Task: estimate the r2SCAN result for SiO2 [I-42d].
Answer: magnetization M 0.00 μB per atom

Task: estimate the r2SCAN result for SrCaOBrCl [C2/m, monoclinic].
Answer: crystallographic density Dx 3.52 g cm⁻³, ΔE vs. competing phases 101 meV per atom and cohesive energy 4.65 eV/atom

Q: What does r2SCAN give for EuZn7Ni8(CN)32 [P-42m, tetragonal] (remark: the magnetic order is undecided)?
A: The maximum local magnetic moment is 6.59 μB, the magnetisation μ0M is 0.06 T and the energy of the lowest non-ferromagnetic order relative to the ferromagnetic state is 0.0 meV per magnetic atom.

Q: What does r2SCAN give for LiSr3AlAs2Se2 [P2/m]?
A: The G-modulus is 34 GPa and the Young's modulus (Y) is 83 GPa.

Task: estimate the the study of doping limits (r2SCAN, against HSE06's band edges) result for ordered Mg0.2Zn0.8O [Cmc21, orthorhombic].
Answer: p-type dopability limit above the valence band edge 0.17 eV and n-type Fermi-level pinning position below the conduction band edge -1.48 eV

Task: estimate the r2SCAN+rVV10 result for Ti3Al2N2 [R-3m].
Answer: crystallographic density Dx 4.24 g cm⁻³, ΔE vs. competing phases 90 meV per atom, cohesive energy 5.85 eV/atom and total DOS at the Fermi energy 0.56 per eV per atom

Task: estimate the HSE06 result for Ca3MgSb2N6 [C2/m].
Answer: calculated E_gap 2.86 eV

Q: What does r2SCAN give for ordered Hf2.5Zr0.5S4 [Cm, monoclinic]?
A: The bulk modulus B0 is 102 GPa.

Q: What does PBEsol give for the Y2Ni2S (01-15) surface [R-3m, rhombohedral]?
A: The work function φ is 3.49 eV.

Q: What does r2SCAN give for Pr3Sm2Ge3 [I4cm, tetragonal]?
A: The G-modulus is 29 GPa and the Young's modulus (Y) is 71 GPa.

Q: What does r2SCAN give for K3LaAs2 [Ibam, orthorhombic]?
A: The magnetization M is 0.00 μB per atom.

Q: What does r2SCAN give for ordered Mg0.25Zn0.75Se [I-42m, tetragonal]?
A: The r2SCAN-calculated ε_inf is 5.76.